First-principles data

O6PbSr2Ti [P4/mmm] by MACE-MPA-0 (machine-learned potential) → mean atomic volume 13.9 Å³/atom
Y2Hf3C4P [R3m] by PET-MAD-S 1.6 (machine-learned potential) (remark: without LO-TO splitting) → ω_max(Γ) 604 1/cm
HfSiO4 [R-3m], +1.5% biaxial strain in the (0001) plane, other dimensions held by PBE (remark: doubtful) → m_h* (harmonic average over directions) 1.924 m_e
rock-salt HfN [Fm-3m] by LAK → single-crystal elastic constant C44 125.4 GPa, Poisson's ratio (Voigt–Reuss–Hill average) 0.255, aggregate compressional wave velocity V_P 6.024 km/s, speed of sound (shear waves, polycrystal) 3.457 km/s, θ_D^el 502.6 K [experiment: C44 150 GPa (rock salt), Poisson's ratio 0.25 (cubic), Debye temperature 421 K (B1, calorimetric, computed per mole of metal atoms, not per mole of all atoms, low-temperature specific heat)]